With r²SCAN ΔSCF on r²SCAN+rVV10 geometries, we obtain for a surface Rh atom (bonded to 9 Rh, and to 2 C of the adsorbate; 0.2 Å above the adsorbate-free surface's top heavy atom) beside intact adsorbed acetylacetone (enol) on bare Rh(111) (coverage 1.01 per nm²) (remark: its lab check passed, but had no case like this) a core-level Rh 3d5/2 binding energy (from the Fermi level, calibrated to one measured line) of 307.21 eV, a core-level Rh 3d5/2 binding-energy shift (relative to the substrate's own line) of -0.01 eV, an initial-state part of the Rh 3d5/2 shift (relative to the substrate's own line) of -0.31 eV and a final-state (screening) part of the Rh 3d5/2 shift (relative to the substrate's own line) of 0.30 eV.